Au2P3 (C2/m) was studied in DFT (r2SCAN), where its colour CIELAB (L*) equals 73, its colour CIELAB (a*) equals -1, its colour CIELAB (b*) equals 0.00 and its colour CIELAB (C*) equals 1. HoRh2Ge2 (I4/mmm) was studied in DFT (r2SCAN), where its colour CIELAB (L*) equals 76, its colour CIELAB (a*) equals 1, its colour CIELAB (b*) equals 7 and its colour CIELAB (C*) equals 7. Within DFT (r2SCAN), NbPd2Al3 (P4/mmm) is found to have a colour CIELAB (L*) of 79, a colour CIELAB (a*) of 1, a colour CIELAB (b*) of 11 and a colour CIELAB (C*) of 11. Sc4Mg5Pd2 (P2/m) was studied in DFT (r2SCAN), where its colour CIELAB (L*) equals 80, its colour CIELAB (a*) equals 1, its colour CIELAB (b*) equals 6 and its colour CIELAB (C*) equals 6. Ca2Ir2Zn3Al (Cm) was studied in DFT (r2SCAN), where its colour CIELAB (L*) equals 81, its colour CIELAB (a*) equals -1, its colour CIELAB (b*) equals 1 and its colour CIELAB (C*) equals 2. La2Ru2GaSn (Cm) was studied in DFT (r2SCAN), where its colour CIELAB (L*) equals 77, its colour CIELAB (a*) equals -3, its colour CIELAB (b*) equals 7 and its colour CIELAB (C*) equals 7. Within DFT (r2SCAN), Ti2MnCu (P4/mmm) is found to have a colour CIELAB (L*) of 77, a colour CIELAB (a*) of 2, a colour CIELAB (b*) of -4 and a colour CIELAB (C*) of 5. LaPd2Al9 (I41/amd) was studied in DFT (r2SCAN), where its colour CIELAB (L*) equals 84, its colour CIELAB (a*) equals 2, its colour CIELAB (b*) equals 1 and its colour CIELAB (C*) equals 2. Within DFT (r2SCAN), Ti8C4Bi (C2/m) is found to have a colour CIELAB (L*) of 71, a colour CIELAB (a*) of 5, a colour CIELAB (b*) of 0.00 and a colour CIELAB (C*) of 5. Pd6ZnAl (P4/mmm) was studied in DFT (r2SCAN), where its colour CIELAB (L*) equals 85, its colour CIELAB (a*) equals -4, its colour CIELAB (b*) equals 3 and its colour CIELAB (C*) equals 5. Y2Pd3AgSn4 (P-4m2) was studied in DFT (r2SCAN), where its colour CIELAB (L*) equals 75, its colour CIELAB (a*) equals 2, its colour CIELAB (b*) equals 4 and its colour CIELAB (C*) equals 4. AgCd2GaSe2S2 (Pm) was studied in r2SCAN+rVV10, where its colour CIELAB (L*) equals 55, its colour CIELAB (a*) equals 0.00, its colour CIELAB (b*) equals -2 and its colour CIELAB (C*) equals 2. Within DFT (r2SCAN), HfZr3Si2 (Fmm2) is found to have a colour CIELAB (L*) of 76, a colour CIELAB (a*) of 2, a colour CIELAB (b*) of 1 and a colour CIELAB (C*) of 2. Fe3Ni (I4/mmm) was studied in DFT (r2SCAN), where its colour CIELAB (L*) equals 82, its colour CIELAB (a*) equals 1, its colour CIELAB (b*) equals 1 and its colour CIELAB (C*) equals 2. Within DFT (r2SCAN), Rh3PtGe4 (Pm) is found to have a colour CIELAB (L*) of 77, a colour CIELAB (a*) of -2, a colour CIELAB (b*) of 1 and a colour CIELAB (C*) of 2.